compound; system; functional; remark; O 1s core-level shift (CLS) from the mean O binding energy in the pristine film [eV]
amorphous InGaZnO4; "O atom (of a hydroxyl; neighbours In at 2.12 Å (which has 6 O), In at 2.12 Å (6 O); H at 0.963 Å; 0.96 Å from the defect) at an O vacancy holding two H (charge +2; as one H on metal and a hydroxyl; the missing O was bonded to 2 Ga and 1 Zn; nearest metals Ga at 1.8 Å, Ga at 1.9 Å, Zn at 2.5 Å, Zn at 3.9 Å and Ga at 3.9 Å)"; HSE06 ΔSCF on r2SCAN geometries; "a learned potential made the glass; without the cell's charged background, about 0.2 eV higher per unit of positive charge"; 0.71